First-principles data

ordered Hg0.5Zn0.5Te(100) surface in Pna21, 7.7 Å film
functional: PBEsol
surface energy: 0.20 J/m^2

MgFeRhPt in F-43m, (110) surface, 4.3 Å film
functional: HISS
remark: doubtful: it includes the strain energy of another functional's geometry
surface energy: 1.72 J/m^2

magnesium cadmium zinc selenide (MgCdZnSe3) in P63mc, (10-10)-oriented surface, 10.8 Å film
functional: HISS
remark: doubtful: it includes the strain energy of another functional's geometry
surface energy: 0.36 J/m^2

TaW intermetallic in P-1, (001)-oriented surface, 9.1 Å film
functional: PET-OMat-S (machine-learned potential)
surface energy: 2.55 J/m^2

Mg4IrPdIn2 in P-6m2, (11-20) surface, 6.9 Å film
functional: PBEsol
surface energy: 1.08 J/m^2

VSn2 intermetallic in P6422, (11-20)-oriented surface, 11.3 Å film
functional: r²SCAN
remark: doubtful: the cells may be in different spin or electronic states, so their differences needn't come from the stated change
surface energy: 0.61 J/m^2

BaZnAl3 intermetallic in I-4m2, (100)-oriented surface, 11.2 Å film
functional: r²SCAN
surface energy: 0.86 J/m^2

VNiGa intermetallic in P63/mmc, (11-20)-oriented surface, 8.2 Å film
functional: HSEsol+SOC
remark: doubtful: it includes the strain energy of another functional's geometry
surface energy: 2.14 J/m^2